DFT-r2SCAN predicts that Sr2TaNbN2O4 (I4) has a transverse wave speed cT in a polycrystalline solid of 3.722 km s⁻¹ and an elastic-constant Debye temperature TD of 516.6 K.
PET-OMat-S (machine-learned potential) gives Mn₇As₃P (No. 38) a transverse wave speed cT in a polycrystalline solid of 2.551 km s⁻¹ and an elastic-constant Debye temperature TD of 356.8 K.
DFT-PBEsol gives MgZn2HgSeTe3 (Pm) a transverse wave speed cT in a polycrystalline solid of 1.756 km s⁻¹ and an elastic-constant Debye temperature TD of 190.4 K.
PET-OMat-S (machine-learned potential) gives Li₂BaSiSTeSe₂ (No. 8) a transverse wave speed cT in a polycrystalline solid of 1.958 km s⁻¹ and an elastic-constant Debye temperature TD of 217.7 K.
DFT-r2SCAN gives YbPd3 (Pm-3m) (remark: doubtful) a transverse wave speed cT in a polycrystalline solid of 1.901 km s⁻¹ and an elastic-constant Debye temperature TD of 247.6 K.
PET-MAD-S 1.6 (machine-learned potential) gives ZnGa₂Po₃Te (No. 8) a transverse wave speed cT in a polycrystalline solid of 1.623 km s⁻¹ and an elastic-constant Debye temperature TD of 168.6 K.
MACE-MPA-0 (machine-learned potential) predicts that Rh₈Ni₆SnGe (No. 65) has a transverse wave speed cT in a polycrystalline solid of 2.666 km s⁻¹ and an elastic-constant Debye temperature TD of 375.9 K.
MACE-MPA-0 (machine-learned potential) gives Ta₃V₂Pd (No. 65) a transverse wave speed cT in a polycrystalline solid of 2.135 km s⁻¹ and an elastic-constant Debye temperature TD of 283.6 K.
PET-MAD-S 1.6 (machine-learned potential) predicts that Na₃BaSr₂AsSb₂ (No. 38) has a transverse wave speed cT in a polycrystalline solid of 2.332 km s⁻¹ and an elastic-constant Debye temperature TD of 242.9 K.
MACE-MPA-0 (machine-learned potential) predicts that Ta₄IrRhNi₁₆ (No. 2) has a transverse wave speed cT in a polycrystalline solid of 2.726 km s⁻¹ and an elastic-constant Debye temperature TD of 392.8 K.
DFT-PBEsol predicts that HgMg₃Te₄ (No. 25) has a transverse wave speed cT in a polycrystalline solid of 1.580 km s⁻¹ and an elastic-constant Debye temperature TD of 164.0 K.
MACE-MPA-0 (machine-learned potential) predicts that La₆CoRhC₈ (No. 2) has a transverse wave speed cT in a polycrystalline solid of 1.900 km s⁻¹ and an elastic-constant Debye temperature TD of 246.4 K.
SevenNet-0 (machine-learned potential) gives Sr₄Cu₂O₄BrClI₂ (No. 38) a transverse wave speed cT in a polycrystalline solid of 1.767 km s⁻¹ and an elastic-constant Debye temperature TD of 205.0 K.
DFT-r2SCAN predicts that Ca₄TeSF₄ (No. 65) has a transverse wave speed cT in a polycrystalline solid of 2.738 km s⁻¹ and an elastic-constant Debye temperature TD of 347.0 K.
DFT-PBEsol gives TlMnVCl6 (P312) a transverse wave speed cT in a polycrystalline solid of 1.589 km s⁻¹ and an elastic-constant Debye temperature TD of 177.6 K.
DFT-PBEsol predicts that PbCd3SeS3 (Cm) has a transverse wave speed cT in a polycrystalline solid of 1.487 km s⁻¹, an elastic-constant Debye temperature TD of 167.9 K and a hole conductivity effective mass (directional harmonic mean) of 0.726 mₑ.